Relaxed structures from a DFT study of these cases, among others:
- the reaction Cr* + F* + HCl(g) → CrCl* + HF(g) at a top Cr atom (originally bonded to 5 F) on CrF3(01-12) at its fivefold site
- the reaction CrCl* + 2 F* → Cr vacancy + CrF2Cl(g) at a top Cr atom (originally bonded to 5 F) on CrF3(01-12) at its fivefold site
- the reaction Cr* + 3 F* → Cr vacancy + CrF3(g) at a top Cr atom (originally bonded to 5 F) on CrF3(01-12) at its fivefold site
- the reaction Cr* + 3 F* + HCl(g) → Cr vacancy + CrF2Cl(g) + HF(g) at a top Cr atom (originally bonded to 5 F) on CrF3(01-12) at its fivefold site
- the vacancy left by removing a top Cr atom (originally bonded to 5 F) and 3 F on CrF3(01-12) at its fivefold site
- the etch reaction CrF3(s) + HCl(g) → CrF2Cl(g) + HF(g) of bulk CrF3 (R-3c)
- the reaction Cr* + F* + SiCl4(g) → CrCl* + SiFCl3(g) at a top Cr atom (originally bonded to 5 F) on CrF3(01-12) at its fivefold site
- the reaction Cr* + 3 F* + SiCl4(g) → Cr vacancy + CrF2Cl(g) + SiFCl3(g) at a top Cr atom (originally bonded to 5 F) on CrF3(01-12) at its fivefold site

They can include metastable forms and reference structures, such as a clean host or a free molecule. Learned potentials proposed many of the starting structures, and made any amorphous part.

A slab (29 Cr and 87 F atoms, net moment 3 μB), relaxed in r2SCAN+rVV10 with the first 35 atoms held:
116
Lattice="11.023 0 0 0.7029 11.5167 0 0 0 30" pbc="T T F"
F 10.505 0.51 6
F 6.237 2.813 6
F 1.968 5.116 6
F 8.722 7.419 6
F 4.454 9.723 6
F 7.786 0.97 7.193
F 1.768 1.295 7.165
F 3.517 3.273 7.193
F 8.522 3.598 7.165
F 10.272 5.576 7.193
F 4.253 5.902 7.165
F 6.003 7.88 7.193
F 11.008 8.205 7.165
F 1.734 10.183 7.193
F 6.739 10.508 7.166
Cr 0.154 0.328 7.63
Cr 6.909 2.632 7.63
Cr 2.64 4.935 7.63
Cr 9.395 7.238 7.63
Cr 5.126 9.542 7.63
Cr 3.521 1.508 7.804
Cr 10.276 3.811 7.804
Cr 6.007 6.115 7.804
Cr 1.739 8.418 7.804
Cr 8.493 10.721 7.804
F 5.362 1.619 8.185
F 10.344 1.972 8.191
F 1.093 3.922 8.186
F 6.075 4.276 8.191
F 7.848 6.226 8.186
F 1.807 6.579 8.191
F 3.579 8.529 8.186
F 8.561 8.882 8.191
F 10.333 10.832 8.186
F 4.292 11.186 8.191
F 0.821 0.138 9.481
F 3.066 1.993 9.51
F 7.603 2.476 9.498
F 9.718 4.287 9.486
F 3.341 4.824 9.508
F 5.509 6.578 9.52
F 10.123 7.078 9.463
F 1.277 8.865 9.536
F 5.822 9.386 9.477
F 8.03 11.177 9.53
F 0.325 2.444 10.672
F 1.001 5.089 10.671
F 4.682 0.196 10.843
F 9.546 0.49 10.772
F 5.294 2.806 10.802
F 7.083 4.775 10.793
F 2.845 7.104 10.826
F 7.789 7.339 10.79
F 9.632 9.38 10.808
F 3.527 9.702 10.788
Cr 0.36 0.628 11.246
Cr 10.52 4.062 11.221
Cr 9.648 7.512 11.215
Cr 5.367 9.843 11.248
Cr 3.762 1.806 11.298
Cr 7.137 2.93 11.262
Cr 2.801 5.257 11.281
Cr 6.212 6.381 11.288
Cr 2 8.718 11.34
Cr 8.755 10.993 11.312
F 2.234 0.716 11.559
F 7.23 9.904 11.646
F 2.832 3.404 11.729
F 9.666 5.688 11.733
F 7.17 1.098 11.776
F 8.961 3.103 11.771
F 4.647 5.434 11.819
F 11.46 7.704 11.771
F 5.382 8.008 11.776
F 1.094 10.322 11.802
F 0.329 3.784 12.843
F 2.103 5.717 13.039
F 9.19 7.945 13.047
F 10.788 1.066 13.057
F 4.404 1.81 13.098
F 6.581 3.402 13.071
F 6.939 6.204 13.052
F 2.727 8.637 13.08
F 4.885 10.268 13.066
F 9.523 10.93 13.079
F 2.029 1.475 13.757
F 7.202 11.042 13.786
F 10.58 5.878 14.316
Cr 1.133 4.662 14.377
F 6.63 8.594 14.397
F 2.819 3.725 14.52
F 0.632 8.305 14.523
F 4.664 6.851 14.617
Cr 6.427 6.745 14.746
Cr 9.928 7.595 14.698
Cr 5.795 10.266 14.744
F 1.831 10.764 14.689
Cr 0.539 1.126 14.818
Cr 3.483 1.988 14.804
Cr 8.78 11.162 14.839
F 7.568 1.474 14.862
Cr 6.912 3.258 14.894
F 8.569 3.864 14.895
Cr 2.387 8.995 14.984
F 0.251 2.993 15.154
F 9.344 9.346 15.22
F 4.216 0.31 15.254
F 8.31 6.852 15.34
F 6.292 4.984 15.407
F 4.224 9.391 15.444
F 9.823 0.348 15.489
F 5.137 2.674 15.51
F 1.624 5.632 15.792
F 2.052 1.499 16.099
F 7.255 10.67 16.078
F 2.004 8.846 16.692

A slab (29 Cr and 87 F atoms, net moment 3 μB), relaxed in r2SCAN+rVV10 with the first 35 atoms held:
116
Lattice="11.023 0 0 0.7029 11.5167 0 0 0 30" pbc="T T F"
F 10.505 0.51 6
F 6.237 2.813 6
F 1.968 5.116 6
F 8.722 7.419 6
F 4.454 9.723 6
F 7.786 0.97 7.193
F 1.768 1.295 7.165
F 3.517 3.273 7.193
F 8.522 3.598 7.165
F 10.272 5.576 7.193
F 4.253 5.902 7.165
F 6.003 7.88 7.193
F 11.008 8.205 7.165
F 1.734 10.183 7.193
F 6.739 10.508 7.166
Cr 0.154 0.328 7.63
Cr 6.909 2.632 7.63
Cr 2.64 4.935 7.63
Cr 9.395 7.238 7.63
Cr 5.126 9.542 7.63
Cr 3.521 1.508 7.804
Cr 10.276 3.811 7.804
Cr 6.007 6.115 7.804
Cr 1.739 8.418 7.804
Cr 8.493 10.721 7.804
F 5.362 1.619 8.185
F 10.344 1.972 8.191
F 1.093 3.922 8.186
F 6.075 4.276 8.191
F 7.848 6.226 8.186
F 1.807 6.579 8.191
F 3.579 8.529 8.186
F 8.561 8.882 8.191
F 10.333 10.832 8.186
F 4.292 11.186 8.191
F 0.864 0.135 9.478
F 3.032 1.97 9.506
F 7.599 2.483 9.487
F 9.719 4.296 9.484
F 3.333 4.844 9.516
F 5.529 6.564 9.534
F 10.109 7.072 9.475
F 1.287 8.862 9.543
F 5.785 9.382 9.484
F 8.04 11.196 9.515
F 0.33 2.446 10.643
F 0.991 5.09 10.683
F 4.631 0.184 10.836
F 9.567 0.481 10.756
F 5.288 2.798 10.794
F 7.085 4.769 10.829
F 7.793 7.332 10.823
F 9.64 9.359 10.807
F 3.507 9.731 10.824
F 2.85 7.117 10.869
Cr 0.377 0.634 11.216
Cr 10.514 4.052 11.215
Cr 9.651 7.498 11.235
Cr 3.748 1.812 11.298
Cr 7.128 2.912 11.268
Cr 2.791 5.259 11.294
Cr 6.212 6.376 11.319
Cr 5.355 9.844 11.26
Cr 8.768 10.982 11.288
Cr 1.993 8.728 11.353
F 7.222 9.931 11.552
F 2.191 0.804 11.72
F 7.154 1.061 11.734
F 2.811 3.411 11.691
F 8.972 3.069 11.758
F 4.637 5.436 11.834
F 9.672 5.672 11.762
F 11.468 7.697 11.765
F 5.378 8.009 11.79
F 1.087 10.338 11.799
F 0.263 3.724 12.863
F 10.827 1.108 13.031
F 4.355 1.745 13.055
F 6.707 3.343 13.078
F 2.043 5.666 13.06
F 6.949 6.263 13.086
F 9.244 7.9 13.096
F 2.708 8.694 13.113
F 4.93 10.226 13.115
F 9.505 10.883 13.064
F 7.338 10.059 13.882
F 2.077 0.977 14.308
F 2.715 3.541 14.323
F 7.151 1.037 14.39
Cr 1.122 4.56 14.391
F 10.472 5.698 14.454
F 0.709 7.962 14.462
Cr 0.283 0.961 14.806
F 4.804 5.86 14.84
Cr 9.954 7.488 14.752
F 1.264 10.563 14.751
Cr 8.695 10.917 14.829
Cr 3.608 1.962 14.888
Cr 6.479 6.391 14.88
F 5.919 8.205 14.877
Cr 5.721 10.101 14.853
Cr 6.997 2.853 14.955
Cr 2.234 8.977 15.003
F 4.645 0.375 15.203
F 0.248 2.802 15.202
F 7.185 4.706 15.326
F 9.602 9.282 15.307
F 9.542 0.488 15.416
F 5.2 2.933 15.36
F 8.272 7.012 15.419
F 3.922 9.741 15.494
F 1.655 5.464 15.819
F 7.297 10.502 16.146
F 2.873 1.971 16.509
F 7.803 2.456 16.466
F 1.827 8.738 16.694

A molecule (1 Cl, 1 Cr and 2 F atoms, net moment 3 μB), relaxed in r2SCAN+rVV10:
4
pbc="F F F"
Cr 0.045 -0.103 0.022
F 1.703 -0.23 0.467
F -0.973 -1.486 -0.105
Cl -0.774 1.819 -0.385

A slab (29 Cr and 87 F atoms, net moment 3 μB), relaxed in r2SCAN+rVV10 with the first 35 atoms held:
116
Lattice="11.023 0 0 0.7029 11.5167 0 0 0 30" pbc="T T F"
F 10.505 0.51 6
F 6.237 2.813 6
F 1.968 5.116 6
F 8.722 7.419 6
F 4.454 9.723 6
F 7.786 0.97 7.193
F 1.768 1.295 7.165
F 3.517 3.273 7.193
F 8.522 3.598 7.165
F 10.272 5.576 7.193
F 4.253 5.902 7.165
F 6.003 7.88 7.193
F 11.008 8.205 7.165
F 1.734 10.183 7.193
F 6.739 10.508 7.166
Cr 0.154 0.328 7.63
Cr 6.909 2.632 7.63
Cr 2.64 4.935 7.63
Cr 9.395 7.238 7.63
Cr 5.126 9.542 7.63
Cr 3.521 1.508 7.804
Cr 10.276 3.811 7.804
Cr 6.007 6.115 7.804
Cr 1.739 8.418 7.804
Cr 8.493 10.721 7.804
F 5.362 1.619 8.185
F 10.344 1.972 8.191
F 1.093 3.922 8.186
F 6.075 4.276 8.191
F 7.848 6.226 8.186
F 1.807 6.579 8.191
F 3.579 8.529 8.186
F 8.561 8.882 8.191
F 10.333 10.832 8.186
F 4.292 11.186 8.191
F 0.833 0.226 9.497
F 3.022 1.949 9.523
F 7.599 2.481 9.503
F 3.369 4.737 9.45
F 5.501 6.59 9.51
F 10.088 7.087 9.472
F 1.244 8.916 9.496
F 5.828 9.401 9.477
F 8 11.195 9.519
F 9.819 4.215 9.554
F 2.852 7.072 10.646
F 7.073 4.773 10.748
F 1.002 5.077 10.744
F 9.605 9.444 10.74
F 9.524 0.517 10.813
F 5.242 2.758 10.796
F 7.756 7.408 10.752
F 3.517 9.684 10.788
F 4.6 0.191 10.861
F 0.309 2.476 10.978
Cr 2.851 5.244 11.197
Cr 9.599 7.593 11.231
Cr 1.996 8.649 11.242
Cr 0.342 0.596 11.279
Cr 3.687 1.793 11.305
Cr 7.09 2.942 11.252
Cr 6.235 6.392 11.272
Cr 5.357 9.831 11.261
Cr 8.708 11.013 11.299
Cr 10.504 4.144 11.394
F 2.821 3.411 11.743
F 4.686 5.404 11.743
F 11.449 7.703 11.687
F 7.194 9.983 11.749
F 1.084 10.256 11.696
F 2.167 0.78 11.783
F 7.087 1.103 11.761
F 8.895 3.192 11.839
F 9.598 5.764 11.755
F 5.371 7.993 11.77
F 2.341 5.761 12.918
F 6.396 3.369 13.033
F 7.024 6.159 13
F 9.107 8.177 12.968
F 2.697 8.26 12.964
F 4.92 10.219 13.046
F 10.928 0.792 13.146
F 9.372 10.916 13.098
F 4.087 1.726 13.198
F 11.217 4.156 13.169
F 2.6 10.555 13.88
F 8.222 1.865 14.031
F 10.905 6.682 14.056
F 11.431 9.397 14.185
F 6.987 11.293 14.209
Cr 1.186 5.346 14.428
F 6.44 8.371 14.486
F 2.513 3.724 14.689
Cr 2.31 8.823 14.727
Cr 1.111 11.299 14.695
Cr 8.06 0.064 14.781
Cr 6.737 2.751 14.78
Cr 6.7 6.5 14.792
Cr 9.895 8.155 14.781
Cr 3.272 2.014 14.856
F 4.981 6.119 14.876
Cr 5.57 10.094 14.888
F 1.509 1.304 15.105
F 7.113 4.525 15.246
F 3.924 0.292 15.324
F 2.089 6.996 15.252
F 8.505 6.951 15.282
F 4.069 8.949 15.338
F 8.887 9.768 15.325
F 4.918 2.838 15.365
F 9.809 0.334 15.504
F 0.342 4.809 15.879
F 7.143 1.358 16.049
F 1.74 10.139 16.087
F 10.717 8.113 16.343
F 6.247 10.078 16.521

A slab (29 Cr and 87 F atoms, net moment 3 μB), relaxed in r2SCAN+rVV10 with the first 35 atoms held:
116
Lattice="11.023 0 0 0.7029 11.5167 0 0 0 30" pbc="T T F"
F 10.505 0.51 6
F 6.237 2.813 6
F 1.968 5.116 6
F 8.722 7.419 6
F 4.454 9.723 6
F 7.786 0.97 7.193
F 1.768 1.295 7.165
F 3.517 3.273 7.193
F 8.522 3.598 7.165
F 10.272 5.576 7.193
F 4.253 5.902 7.165
F 6.003 7.88 7.193
F 11.008 8.205 7.165
F 1.734 10.183 7.193
F 6.739 10.508 7.166
Cr 0.154 0.328 7.63
Cr 6.909 2.632 7.63
Cr 2.64 4.935 7.63
Cr 9.395 7.238 7.63
Cr 5.126 9.542 7.63
Cr 3.521 1.508 7.804
Cr 10.276 3.811 7.804
Cr 6.007 6.115 7.804
Cr 1.739 8.418 7.804
Cr 8.493 10.721 7.804
F 5.362 1.619 8.185
F 10.344 1.972 8.191
F 1.093 3.922 8.186
F 6.075 4.276 8.191
F 7.848 6.226 8.186
F 1.807 6.579 8.191
F 3.579 8.529 8.186
F 8.561 8.882 8.191
F 10.333 10.832 8.186
F 4.292 11.186 8.191
F 3.399 4.756 9.437
F 0.839 0.179 9.465
F 3.049 1.975 9.516
F 7.596 2.494 9.512
F 9.794 4.233 9.541
F 5.526 6.581 9.526
F 10.065 7.088 9.49
F 1.244 8.898 9.505
F 5.818 9.409 9.493
F 7.998 11.175 9.523
F 1.006 5.067 10.681
F 2.872 7.111 10.675
F 9.514 0.488 10.773
F 5.265 2.804 10.793
F 7.088 4.792 10.797
F 7.754 7.396 10.802
F 9.585 9.407 10.81
F 3.504 9.691 10.76
F 4.641 0.206 10.865
F 0.33 2.467 10.858
Cr 0.338 0.601 11.217
Cr 2.846 5.265 11.165
Cr 3.728 1.813 11.306
Cr 7.105 2.953 11.27
Cr 10.527 4.111 11.342
Cr 6.22 6.4 11.311
Cr 9.598 7.551 11.261
Cr 1.987 8.681 11.27
Cr 5.332 9.848 11.277
Cr 8.693 11.003 11.309
F 2.209 0.699 11.582
F 2.82 3.43 11.709
F 11.458 7.652 11.656
F 1.086 10.293 11.708
F 7.091 1.105 11.753
F 8.932 3.16 11.819
F 4.664 5.421 11.768
F 9.625 5.719 11.77
F 5.354 8.007 11.786
F 7.17 9.99 11.775
F 2.239 5.873 12.822
F 10.703 0.913 13.033
F 2.692 8.593 13.041
F 4.325 1.875 13.148
F 6.466 3.416 13.069
F 0.256 4.025 13.106
F 6.982 6.187 13.064
F 9.048 8.032 13.059
F 4.832 10.244 13.056
F 9.337 10.862 13.105
F 1.875 1.665 13.682
F 11.327 8.982 13.791
F 8.177 1.801 14.002
F 10.8 6.473 14.184
Cr 1.248 5.226 14.356
F 7.002 11.107 14.352
F 2.742 3.916 14.562
F 6.267 8.313 14.624
Cr 0.515 0.949 14.72
Cr 9.97 8.095 14.742
Cr 8.09 0.023 14.798
Cr 3.314 2.102 14.781
Cr 6.74 2.739 14.814
Cr 1.92 8.724 14.785
F 1.843 10.735 14.784
Cr 6.709 6.475 14.878
Cr 5.38 10.059 14.942
F 5.026 5.988 15.001
F 2.128 6.849 15.107
F 3.827 0.302 15.167
F 7.198 4.498 15.295
F 8.505 7.051 15.446
F 3.717 9.089 15.408
F 9.088 9.733 15.37
F 9.861 0.484 15.491
F 4.978 2.795 15.52
F 0.444 4.469 15.754
F 1.741 1.68 16.019
F 7.193 1.324 16.063
F 11.417 8.458 16.06
F 5.961 10.045 16.61

A slab (29 Cr and 87 F atoms, net moment 3 μB), relaxed in r2SCAN+rVV10 with the first 35 atoms held:
116
Lattice="11.023 0 0 0.7029 11.5167 0 0 0 30" pbc="T T F"
F 10.505 0.51 6
F 6.237 2.813 6
F 1.968 5.116 6
F 8.722 7.419 6
F 4.454 9.723 6
F 7.786 0.97 7.193
F 1.768 1.295 7.165
F 3.517 3.273 7.193
F 8.522 3.598 7.165
F 10.272 5.576 7.193
F 4.253 5.902 7.165
F 6.003 7.88 7.193
F 11.008 8.205 7.165
F 1.734 10.183 7.193
F 6.739 10.508 7.166
Cr 0.154 0.328 7.63
Cr 6.909 2.632 7.63
Cr 2.64 4.935 7.63
Cr 9.395 7.238 7.63
Cr 5.126 9.542 7.63
Cr 3.521 1.508 7.804
Cr 10.276 3.811 7.804
Cr 6.007 6.115 7.804
Cr 1.739 8.418 7.804
Cr 8.493 10.721 7.804
F 5.362 1.619 8.185
F 10.344 1.972 8.191
F 1.093 3.922 8.186
F 6.075 4.276 8.191
F 7.848 6.226 8.186
F 1.807 6.579 8.191
F 3.579 8.529 8.186
F 8.561 8.882 8.191
F 10.333 10.832 8.186
F 4.292 11.186 8.191
F 0.808 0.153 9.479
F 3.077 1.996 9.513
F 7.618 2.464 9.485
F 9.719 4.291 9.484
F 3.361 4.803 9.489
F 5.547 6.564 9.538
F 10.077 7.102 9.481
F 1.253 8.895 9.512
F 5.838 9.391 9.492
F 8.026 11.14 9.542
F 0.314 2.458 10.691
F 1.024 5.078 10.674
F 9.517 0.488 10.799
F 5.286 2.791 10.786
F 7.111 4.781 10.779
F 2.869 7.097 10.786
F 7.773 7.391 10.812
F 3.53 9.684 10.767
F 4.657 0.166 10.855
F 9.607 9.401 10.898
Cr 0.333 0.639 11.237
Cr 7.133 2.936 11.234
Cr 10.514 4.086 11.223
Cr 3.762 1.787 11.302
Cr 2.839 5.243 11.253
Cr 6.253 6.375 11.348
Cr 9.618 7.526 11.259
Cr 1.988 8.699 11.266
Cr 5.366 9.815 11.253
Cr 8.708 11.015 11.371
F 2.217 0.723 11.52
F 0.467 7.623 11.639
F 2.852 3.394 11.727
F 9.647 5.69 11.741
F 7.094 1.118 11.77
F 8.953 3.117 11.775
F 4.667 5.415 11.814
F 5.37 7.998 11.797
F 7.17 9.981 11.813
F 1.126 10.324 11.751
F 0.321 3.86 12.855
F 10.732 1.07 13.049
F 6.511 3.43 12.997
F 2.244 5.715 13.037
F 2.736 8.62 13.039
F 4.372 1.691 13.136
F 6.977 6.242 13.079
F 9.127 7.914 13.088
F 4.859 10.168 13.114
F 9.269 11.02 13.16
F 11.37 8.908 13.705
F 1.986 1.236 13.753
F 10.891 6.174 14.273
Cr 1.231 4.707 14.355
F 2.792 3.523 14.452
F 7.048 10.558 14.59
F 7.433 1.691 14.745
Cr 10.117 7.901 14.705
Cr 1.897 8.953 14.717
Cr 0.449 1.199 14.821
Cr 3.387 1.766 14.82
Cr 6.469 3.324 14.834
F 5.493 4.949 14.865
F 6.064 8.043 14.874
Cr 5.366 9.796 14.851
F 1.624 10.767 14.943
F 7.89 4.532 15.013
F 0.245 3.078 15.126
Cr 6.943 6.255 15.078
Cr 8.772 11.371 15.076
F 9.434 9.57 15.322
F 4.687 11.497 15.306
F 3.678 9.043 15.431
F 9.778 0.697 15.528
F 8.641 7.062 15.497
F 4.994 2.422 15.625
F 1.926 5.607 15.722
F 0.66 8.259 15.974
F 1.96 1.475 16.113
F 8.219 11.491 16.75
F 6.654 6.162 16.817

A slab (29 Cr and 87 F atoms, net moment 3 μB), relaxed in r2SCAN+rVV10 with the first 35 atoms held:
116
Lattice="11.023 0 0 0.7029 11.5167 0 0 0 30" pbc="T T F"
F 10.505 0.51 6
F 6.237 2.813 6
F 1.968 5.116 6
F 8.722 7.419 6
F 4.454 9.723 6
F 7.786 0.97 7.193
F 1.768 1.295 7.165
F 3.517 3.273 7.193
F 8.522 3.598 7.165
F 10.272 5.576 7.193
F 4.253 5.902 7.165
F 6.003 7.88 7.193
F 11.008 8.205 7.165
F 1.734 10.183 7.193
F 6.739 10.508 7.166
Cr 0.154 0.328 7.63
Cr 6.909 2.632 7.63
Cr 2.64 4.935 7.63
Cr 9.395 7.238 7.63
Cr 5.126 9.542 7.63
Cr 3.521 1.508 7.804
Cr 10.276 3.811 7.804
Cr 6.007 6.115 7.804
Cr 1.739 8.418 7.804
Cr 8.493 10.721 7.804
F 5.362 1.619 8.185
F 10.344 1.972 8.191
F 1.093 3.922 8.186
F 6.075 4.276 8.191
F 7.848 6.226 8.186
F 1.807 6.579 8.191
F 3.579 8.529 8.186
F 8.561 8.882 8.191
F 10.333 10.832 8.186
F 4.292 11.186 8.191
F 0.81 0.228 9.528
F 2.943 2.003 9.472
F 7.639 2.532 9.497
F 3.376 4.761 9.454
F 5.487 6.569 9.503
F 10.104 7.083 9.472
F 1.227 8.879 9.51
F 5.807 9.351 9.465
F 8.044 11.207 9.52
F 9.867 4.203 9.589
F 4.563 0.139 10.613
F 5.292 2.767 10.656
F 2.832 7.075 10.727
F 7.761 7.42 10.69
F 3.458 9.688 10.734
F 7.104 4.808 10.841
F 1.03 5.08 10.793
F 9.629 9.437 10.776
F 9.539 0.51 10.858
F 0.351 2.5 10.998
Cr 3.76 1.763 11.178
Cr 2.885 5.224 11.19
Cr 9.588 7.582 11.221
Cr 5.294 9.842 11.208
Cr 0.358 0.625 11.334
Cr 7.104 2.947 11.268
Cr 6.238 6.441 11.264
Cr 1.957 8.674 11.278
Cr 8.714 11.009 11.323
Cr 10.532 4.133 11.437
F 7.162 9.94 11.585
F 7.118 1.103 11.728
F 2.906 3.39 11.687
F 4.709 5.396 11.714
F 5.302 8.019 11.733
F 1.062 10.279 11.745
F 2.218 0.807 11.766
F 9.606 5.75 11.755
F 11.432 7.679 11.753
F 8.93 3.185 11.9
F 4.673 1.351 12.76
F 6.409 3.217 13.037
F 2.406 5.814 12.974
F 6.977 6.498 12.995
F 9.054 8.145 12.952
F 2.628 8.454 13.043
F 4.652 10.22 13.004
F 10.805 0.957 13.15
F 0.393 4.209 13.243
F 9.277 11.015 13.179
F 6.853 10.92 13.725
F 4.024 3.575 13.947
F 2.271 10.854 14.04
F 10.641 6.387 14.1
F 4.565 6.38 14.181
F 11.253 9.13 14.172
Cr 5.294 2.205 14.314
Cr 1.261 5.592 14.377
F 6.13 8.608 14.645
Cr 11.003 0.015 14.84
F 6.98 1.47 14.809
F 6.409 4.845 14.849
Cr 6.362 6.732 14.778
Cr 9.743 7.943 14.775
Cr 2.085 9.115 14.76
Cr 5.404 10.375 14.761
Cr 8.296 11.198 14.873
F 4.253 0.727 15.067
F 1.876 7.216 15.214
Cr 4.55 4.822 15.302
F 8.18 6.912 15.291
F 8.783 9.455 15.304
F 2.602 4.826 15.511
F 3.84 9.457 15.481
F 9.253 0.261 15.615
F 0.699 1.402 15.625
F 5.098 3.134 16.039
F 1.269 10.178 16.137
F 6.792 10.796 16.103
F 5.322 6.243 16.414
F 10.493 7.7 16.366

A slab (29 Cr and 87 F atoms, net moment 3 μB), relaxed in r2SCAN+rVV10 with the first 35 atoms held:
116
Lattice="11.023 0 0 0.7029 11.5167 0 0 0 30" pbc="T T F"
F 10.505 0.51 6
F 6.237 2.813 6
F 1.968 5.116 6
F 8.722 7.419 6
F 4.454 9.723 6
F 7.786 0.97 7.193
F 1.768 1.295 7.165
F 3.517 3.273 7.193
F 8.522 3.598 7.165
F 10.272 5.576 7.193
F 4.253 5.902 7.165
F 6.003 7.88 7.193
F 11.008 8.205 7.165
F 1.734 10.183 7.193
F 6.739 10.508 7.166
Cr 0.154 0.328 7.63
Cr 6.909 2.632 7.63
Cr 2.64 4.935 7.63
Cr 9.395 7.238 7.63
Cr 5.126 9.542 7.63
Cr 3.521 1.508 7.804
Cr 10.276 3.811 7.804
Cr 6.007 6.115 7.804
Cr 1.739 8.418 7.804
Cr 8.493 10.721 7.804
F 5.362 1.619 8.185
F 10.344 1.972 8.191
F 1.093 3.922 8.186
F 6.075 4.276 8.191
F 7.848 6.226 8.186
F 1.807 6.579 8.191
F 3.579 8.529 8.186
F 8.561 8.882 8.191
F 10.333 10.832 8.186
F 4.292 11.186 8.191
F 0.811 0.16 9.507
F 3.044 1.977 9.509
F 7.605 2.49 9.475
F 9.75 4.324 9.483
F 3.361 4.805 9.478
F 5.544 6.574 9.534
F 10.072 7.084 9.498
F 1.272 8.888 9.526
F 5.796 9.371 9.507
F 8 11.158 9.515
F 0.344 2.478 10.673
F 1.053 5.14 10.724
F 4.599 0.132 10.755
F 7.155 4.8 10.785
F 2.857 7.086 10.797
F 7.775 7.407 10.827
F 9.595 9.385 10.786
F 3.493 9.675 10.824
F 9.523 0.464 10.859
F 5.303 2.81 10.863
Cr 7.172 2.946 11.243
Cr 10.555 4.11 11.218
Cr 0.356 0.663 11.279
Cr 3.766 1.749 11.277
Cr 2.886 5.233 11.252
Cr 6.256 6.39 11.302
Cr 9.621 7.541 11.271
Cr 1.968 8.688 11.32
Cr 5.321 9.816 11.297
Cr 8.688 10.967 11.295
F 7.045 1.072 11.599
F 2.832 3.369 11.645
F 2.2 0.783 11.719
F 9.02 3.08 11.688
F 11.446 7.694 11.722
F 4.732 5.378 11.75
F 9.667 5.708 11.791
F 5.357 7.97 11.806
F 7.155 9.971 11.778
F 1.119 10.334 11.797
F 0.368 3.912 12.851
F 4.477 1.377 13.001
F 10.861 1.261 13.062
F 6.924 3.551 13.086
F 2.553 5.686 13.118
F 6.979 6.242 13.1
F 9.188 8.063 13.091
F 2.567 8.331 13.095
F 4.818 10.187 13.098
F 9.252 10.654 13.107
F 8.026 1.418 13.705
F 4.071 3.734 13.737
F 2.162 1.998 14.131
F 11.345 6.958 14.221
F 11.431 9.404 14.178
Cr 0.354 2.667 14.341
F 9.48 3.346 14.57
Cr 3.984 2.111 14.684
Cr 7.626 2.913 14.741
F 6.013 8.229 14.71
F 6.933 10.914 14.654
Cr 3.113 4.954 14.806
Cr 1.745 8.16 14.824
Cr 10.049 8.222 14.799
Cr 8.708 11.409 14.767
F 4.914 5.837 14.909
Cr 6.698 6.48 14.903
Cr 5.133 10.012 15.046
F 5.846 2.314 15.13
F 1.364 4.217 15.097
F 8.476 7.11 15.338
F 3.292 9.265 15.315
F 3.852 0.32 15.371
F 7.263 4.716 15.441
F 2.566 6.618 15.605
F 9.141 9.749 15.572
F 11.109 1.596 15.733
F 8.014 1.327 16.041
F 3.61 3.499 16.047
F 11.384 8.217 16.234
F 5.551 9.797 16.747
